First-principles data

- AsY₂Zn in Amm2: r2SCAN meta-GGA closest Zn–As contact distance 2.66 Å, closest Y–Zn contact distance 2.97 Å, closest Y–As contact distance 2.98 Å
- K₂O₇Rb₂V₂ in C2/m: r2SCAN meta-GGA closest V–O contact distance 1.68 Å, closest K–O contact distance 2.62 Å, closest Rb–O contact distance 2.86 Å
- BTiW in Fmmm: r2SCAN meta-GGA nearest-neighbour spacing d(B–B) 2.33 Å, closest W–B contact distance 2.37 Å, closest Ti–B contact distance 2.41 Å
- scheelite-type O₄ScV: r2SCAN meta-GGA closest V–O contact distance 1.73 Å, closest Sc–O contact distance 2.19 Å
- Cl₇Dy₂Rb in Pnma: r2SCAN+rVV10 closest Dy–Cl contact distance 2.67 Å, closest Rb–Cl contact distance 3.39 Å
- C12H9BrN4O in P-1: r2SCAN+rVV10 closest H–N contact distance 1.02 Å, closest C–H contact distance 1.08 Å, closest C–O contact distance 1.22 Å, closest C–N contact distance 1.29 Å, nearest-neighbour spacing d(C–C) 1.38 Å, closest C–Br contact distance 1.90 Å
- Hf3CoCu2Al3 in P-62m: r2SCAN meta-GGA closest Cu–Al contact distance 2.48 Å, closest Co–Al contact distance 2.53 Å, closest Hf–Co contact distance 2.61 Å
- AlCa₂Sn₂ in C2/m: r2SCAN meta-GGA closest Al–Sn contact distance 2.78 Å, closest Ca–Sn contact distance 3.16 Å
- CsGeRbTe₃ in C2/m: r2SCAN+rVV10 closest Ge–Te contact distance 2.53 Å, closest Rb–Te contact distance 3.58 Å, closest Cs–Te contact distance 3.79 Å
- Rh2Sb in Fm-3m: r2SCAN meta-GGA closest Rh–Sb contact distance 2.60 Å
- Au₂BiY₅ in I4/mcm: r2SCAN meta-GGA closest Y–Au contact distance 3.01 Å, closest Y–Bi contact distance 3.29 Å
- Pd4Cu3Au in Pmma: r2SCAN meta-GGA closest Pd–Cu contact distance 2.63 Å, closest Pd–Au contact distance 2.70 Å
- Ba2PtPuO6 in C2/m: r2SCAN meta-GGA closest Pu–O contact distance 1.93 Å, closest Pt–O contact distance 2.01 Å, closest Ba–O contact distance 2.66 Å
- MnSi₂TiY in I4̄m2: r2SCAN meta-GGA nearest-neighbour spacing d(Si–Si) 2.39 Å, closest Mn–Si contact distance 2.53 Å, closest Ti–Si contact distance 2.53 Å, closest Y–Si contact distance 3.06 Å
- Ni₂Pd₃ in C2/c: r2SCAN meta-GGA closest Ni–Pd contact distance 2.56 Å
- C11H12N4O in P-1: r2SCAN+rVV10 closest H–N contact distance 1.02 Å, closest C–H contact distance 1.08 Å, closest C–O contact distance 1.24 Å, closest C–N contact distance 1.33 Å, nearest-neighbour spacing d(N–N) 1.34 Å
- Al₃PtY₂ in P6₃/mmc: r2SCAN meta-GGA closest Pt–Al contact distance 2.70 Å, closest Y–Al contact distance 3.17 Å
- Ba₂CrHgO₆ in P1̄: r2SCAN meta-GGA closest Cr–O contact distance 1.64 Å, closest Hg–O contact distance 1.97 Å, closest Ba–O contact distance 2.54 Å
- FNSr₂ in I4₁/amd: r2SCAN meta-GGA closest Sr–N contact distance 2.52 Å, closest Sr–F contact distance 2.64 Å
- C4H4BrCsN2O3 in P21/c: r2SCAN+rVV10 closest N–H contact distance 1.03 Å, closest C–H contact distance 1.09 Å, closest C–O contact distance 1.22 Å, closest H–Br contact distance 2.28 Å, closest Cs–O contact distance 3.06 Å
- Cu₅Ga₃ in Cmcm: r2SCAN meta-GGA closest Cu–Ga contact distance 2.46 Å, nearest-neighbour spacing d(Cu–Cu) 2.56 Å
- MgRu₂Sn₂ in P4/mbm: r2SCAN meta-GGA closest Ru–Sn contact distance 2.67 Å, closest Mg–Ru contact distance 2.86 Å
- Ta10Ge7 in P-31m: r2SCAN meta-GGA closest Ta–Ge contact distance 2.52 Å, nearest-neighbour spacing d(Ta–Ta) 2.69 Å
- HI₂Y in R3m: r2SCAN+rVV10 closest Y–H contact distance 2.30 Å, closest Y–I contact distance 3.12 Å